First-principles data

| Formula | Symmetry | Case | Method | Remark | Surface energy per unit area [J/m2] |
|---|---|---|---|---|---|
| AgCd2GaTe4 | I-42m | (110) surface | r²SCAN+rVV10 | - | 0.39 |
| Ir2FeAl | Fm-3m | (331) surface | r2SCAN meta-GGA | - | 2.49 |
| Mg23GeN16 | P1 | (001) surface | r2SCAN meta-GGA | - | 1.27 |
| Zr6GeSi | P-4 | (211) surface | r2SCAN meta-GGA | - | 1.95 |
| SrO2·8H2O | P2/c | (101) surface | r2SCAN meta-GGA | may be polar | 0.42 |
| CsVTeO6 | Ima2 | (013) surface plane | r2SCAN meta-GGA | - | 0.66 |
| SnMoO4 | P213 | (211) surface | r2SCAN meta-GGA | - | 0.28 |
| Mo15N16 | Cm | (010) surface plane | r2SCAN meta-GGA | - | 2.36 |